DFT results

Compound; Space group; Case; Method; Remark; Result
LiO2Cl; P42/ncm; sheet, 3 layers; PBEsol+D3(BJ); -; E_vac − E_VBM 4.10 eV
TaIrO4; C2/m; (100) surface, 11.9 Å film; r²SCAN; -; E_vac − E_VBM 6.55 eV
Cu3Ir2; #166; (10-11) surface, 6.9 Å thick; MACE-MPA-0 (machine-learned potential); -; specific surface energy 1.96 J/m²
Cr2N8NbTaTi4; #12; -; r²SCAN; -; "density ρ 7.263 g cm⁻³; average nearest-neighbour interatomic distance 2.116 Å; lattice parameter along the a axis 10.42 Å; b lattice parameter 6.045 Å; lattice parameter c 6.039 Å; angle between the a and c axes of the conventional cell 125.0 °"
NbO4Ti; #109; (110) surface, 7.1 Å thick; DFT-LDA; -; calculated energy band gap 0.00 eV
Hf3P18W2Zr13; #1; pair in the middle configuration; HSE; doubtful: it includes the strain energy of another functional's geometry; pair association energy (negative favors association) -0.525 eV
Al8GaInP8Sb2; #5; -; PET-OMAD-S+D3(BJ) (machine-learned potential); -; K0 78 GPa
Ge3RhSr; #107; (100) surface, 4.4 Å thick; DFT-LDA; -; DOS near EF (about ±0.2 eV) 0.692 states/eV per atom